Nb5Si3 (space group I4/mcm) was studied in r2SCAN, where its shear modulus equals 135 GPa and its Young's modulus equals 331 GPa. In experiments on it, the Young's modulus is 330 GPa. Within r²SCAN+rVV10, Y2Os (space group I4/mmm) is found to have a shear modulus of 34 GPa and a Young's modulus of 87 GPa.